Simulation summary

[PBEsol ΔSCF on r2SCAN+rVV10 geometries] Ge(100)-(2×1), with one OH and one H on each dimer, and every OH on the same side of the row, Zn atom (in C2H5Zn; bonded to C, and to 2 O of the surface) of reacted ZnEt2 (split into C2H6OZn (with OH from the slab, on O) and C2H5 (on Ge)), coverage 0.78 per nm² (remark: not checked against measurements; other products may be lower): Zn 2p3/2 binding-energy shift from the gas-phase ZnEt2 reference (Zn bonded to 2 C) = -1.98 eV
[PBEsol ΔSCF on r2SCAN+rVV10 geometries] hydroxylated bixbyite In2O3(111), with 3.4 bridging OH per nm², Zn atom (in HOZn; bonded to O, and to 2 O of the surface) of the adsorbed product of the step O-ZnEt* + H2O → O-Zn(OH)* + C2H6 (earlier: ZnEt2 binds at O-H and loses Et as C2H6), coverage 0.56 per nm² (remark: not checked against measurements; the product may have lower forms): Zn 2p3/2 binding-energy shift from the gas-phase ZnEt2 reference (Zn bonded to 2 C) = -1.72 eV
[r2SCAN ΔSCF on r2SCAN+rVV10 geometries] fluorinated wurtzite ZnO(10-10) (F coverage 11.9 nm⁻²), surface Zn atom (bonded to 2 F and O, and to F of the adsorbate; 1.1 Å below the adsorbate-free surface's top heavy atom) beside reacted F2 (split into 2 × F (on Zn)), surface coverage 0.75 nm⁻² (remark: its lab check passed, but had no case like this; the surface is metastable, as it has a lower form; other products may be lower): Zn 2p3/2 CLS relative to the substrate component = 1.07 eV, initial-state term of ΔEB(Zn 2p3/2) relative to the substrate line = 0.13 eV, ΔBE_final(Zn 2p3/2) vs. substrate peak = 0.94 eV
[PBEsol ΔSCF on r2SCAN+rVV10 geometries] pristine Co(0001), Zn atom (in CH3Zn; bonded to C, and to 3 Co of the surface) of reacted ZnMe2 (split into CH3Zn (on Co) and CH3 (on Co)), surface coverage 1.19 nm⁻² (remark: not checked against measurements; other products may be lower): core-level Zn 2p3/2 binding-energy shift (relative to Zn bonded to 2 C in gaseous ZnMe2, after adding the adsorbate-free surface's work function) = -2.47 eV